r2SCAN+D3(BJ) run on SrAuSi3 (I4mm), neutral N_{i} defect, under +0.75% of biaxial strain in the (001) plane (on the ordered crystal's own axes), 25-atom cell finished: density of states within about 0.4 eV of the Fermi energy = 0.256 states/eV per atom
DFT-r2SCAN run on TaW3Se4Te4 (P3m1), Sb substituting for Te (site 2 of 4), 1 in 12 finished: density of states within about 0.4 eV of the Fermi energy = 0.376 states/eV per atom
DFT-r2SCAN run on V2MoRu (Fm-3m), neutral Mo_{Ru} defect, 32-atom cell finished: density of states within about 0.4 eV of the Fermi energy = 0.503 states/eV per atom
optB88-vdW run on Cd3SSe2 (P-3m1), Sb_{S} defect, 1 in 4 finished: density of states within about 0.4 eV of the Fermi energy = 0.258 states/eV per atom
rSCAN run on RhPt (R-3m) finished: density of states within about 0.4 eV of the Fermi energy = 1.498 states/eV per atom
optB88-vdW run on HfTi2N3 (I4/mmm), neutral V_{Hf} defect, 30-atom cell finished: density of states within about 0.4 eV of the Fermi energy = 0.341 states/eV per atom
r2SCAN+D3(BJ)-ATM run on PtSTe (P-3m1), Cl substituting for Te, 1 in 8 finished: density of states within about 0.4 eV of the Fermi energy = 0.291 states/eV per atom
DFT-r2SCAN run on Ni6CuAg2In3 (P-6m2) finished: density of states within about 0.4 eV of the Fermi energy = 0.701 states/eV per atom, formation energy referenced to the P-6m2 phases of Ni2AgIn and Ni2CuIn = -2.140 meV atom⁻¹
optB88-vdW run on TaMoSe4 (P-6m2), under -0.75% of biaxial strain in the (0001) plane finished: density of states within about 0.4 eV of the Fermi energy = 0.371 states/eV per atom
DFT-PBEsol run on PbSiGeSn (Pmm2) finished: density of states within about 0.4 eV of the Fermi energy = 0.089 states/eV per atom, formation energy referenced to the Pmm2 phases of Si2GeSn and Pb2GeSn = 66.67 meV atom⁻¹
optB88-vdW run on Hf3Nb2C5 (R-3m), Sc_{Hf} defect (site 1 of 2), 16.7% Sc finished: density of states within about 0.4 eV of the Fermi energy = 0.261 states/eV per atom
optB88-vdW run on CuCoAl2 (P4/mmm) finished: density of states within about 0.4 eV of the Fermi energy = 0.426 states/eV per atom
DFT-PBEsol run on LiCo2 (P63/mmc), Pd substituting for Co (site 1 of 2), 1 in 24 finished: density of states within about 0.4 eV of the Fermi energy = 0.999 states/eV per atom, spin polarization near EF = -54.75 %, total spin moment ms of the cell = 34.13 μ_B, largest atomic spin magnetic moment = 1.642 μ_B
DFT-r2SCAN run on SrCuO2 (Cmcm), neutral Li interstitial, 32-atom cell finished: density of states within about 0.4 eV of the Fermi energy = 0.194 states/eV per atom
PBE+D3(BJ) run on SnPt3S2Se6 (P3m1), As substituting for Se (site 6 of 6), 1 in 24 finished: density of states within about 0.4 eV of the Fermi energy = 0.212 states/eV per atom
DFT-r2SCAN run on Rh2LiAuPb8 (P422) finished: density of states within about 0.4 eV of the Fermi energy = 0.474 states/eV per atom